First-principles data

a missing O atom near the interface of SiO2 with 4H-SiC(1-100) (site in the amorphous SiO2 film, 0.4 Å off interface 1, CN = 2 (Si)) was studied in DFT-r2SCAN (remark: one site in one model; shallow levels aren't counted; its rebonding leaves an atom further out short of a bond; involves a charge that breaks a bond of the interface's own), where its favored charge state with the Fermi energy at the 4H-SiC VBM equals 0.00 e and its q at EF = E_CBM (4H-SiC) equals -1 e.